First-principles data

Compound	Space group	System	Functional	Remark	Result
CaGa2SiO6	P-1	-	r²SCAN	-	modulus of rigidity (G) 59 GPa; Young's modulus 153 GPa
Sc4NiAu3Pb4	I-42m	-	r²SCAN	-	ΔE_f -0.6 eV atom⁻¹
BaHf₂N₄Y	No. 166	-	r²SCAN	-	volume 14 Å3/atom
zirconium nickel stannide half-Heusler	-	pair: Sn Zr	PET-OMATPES scaled to r2SCAN, in a cluster expansion on structures that the potential relaxed and DFT didn't	or higher	DFT-scaled disordering temperature from a machine-learning potential's cluster expansion 4000 K; DFT-scaled temperature for complete loss of chemical long-range order from an MLIP cluster expansion (CE) 4000 K
FO₂Sb	No. 14	-	HSE06	-	volume 13 Å3/atom
MoN₆Nb₃	No. 26	-	r²SCAN	-	magnetic moment 0.0 μ_B/atom
B₄₈Li₈Na₃Ti₁₉W	No. 191	-	r²SCAN	-	magnetic moment 0.0 μ_B/atom
La9Pt26B10	I4/mmm	(101) surface	r²SCAN	-	work function φ 4.2 eV
Ni7O8	Fm-3m	-	HSE06	-	volume 9 Å3/atom
AuGdO₃	No. 57	neutral V_O center, O-rich conditions	r²SCAN	-	defect formation enthalpy ΔH_f 2.1 eV
Zn2Ga7As9	Imm2	-	r²SCAN	-	modulus of rigidity (G) 31 GPa; Young's modulus 81 GPa
COSc₂	No. 187	-	RPBE	−0.55 eV on another face	ΔE_N (RPBE) -0.81 eV